crystal; system; functional; remark; E_mix (reference: PdPtCl4 and PdPtBr4 sheets of the same type) [meV per atom]
PtPdBrCl3; two-dimensional crystal; r2SCAN+D3(BJ)-ATM+SOC; doubtful: it includes the strain energy of another functional's geometry; 0.548